{"formula": "Ga2S2Te", "sg": "I41md", "case": "Co substituting for Ga, 1 in 16", "xc": "GW (G0W0@r²SCAN)", "remark": "doubtful: the run may have ended in a false, metastable or unconverged electronic or spin state", "calculated largest gap near EF [eV]": 1.544}
{"formula": "CaAu₂Al", "sg": "R3̄m", "xc": "r2SCAN meta-GGA", "average volume per atom [Å^3/atom]": 21.6}